Calculated properties

Formula & Symmetry & Functional & Result \\
\hline
KCrVO6 & P-1 & DFT-PBEsol & ΔH_f -2.1 eV per atom \\
MnFe4Rh2 & #139 & DFT (r2SCAN) & net magnetic moment μ 2.4 μB/atom \\